With rev-vdW-DF2, we obtain for cyclo[CH2CH2CH2CH2CH2]* on Ni(111) a longest C-C bond length within the adsorbate of 1.55 Å. With rev-vdW-DF2, we obtain for the cyclo[CH2CH2CH2CH2CH2] ring adsorbed on Si-terminated PtSi(011) (b < a < c setting) a longest C-C bond length within the adsorbate of 1.56 Å. With rev-vdW-DF2, we obtain for Rh(acac)3 adsorbed on Si-terminated MnP-type RhSi(011) (axes b < a < c) precovered with 2.5 N(CH3)2 per nm² (1.58 nm² cell, acac: acetylacetonate) a longest C-C bond length within the adsorbate of 1.51 Å, a longest Rh-O bond length within the adsorbate of 2.01 Å and a C-O bond length within the adsorbate of 1.28 Å. Calculations on cyclo[CH2CH2CH2CH2CHCH] adsorbed on Al-terminated γ-TiAl(110) with rev-vdW-DF2 yield a longest C-C bond length within the adsorbate of 1.53 Å.